LaIr$_{2}$B$_{2}$C(112) slab [#139]
functional: r²SCAN
E$_{vac}$ − E$_{F}$: 4.0 eV

NiAs-type RhBi(10-11) slab
functional: r²SCAN
E$_{vac}$ − E$_{F}$: 4.2 eV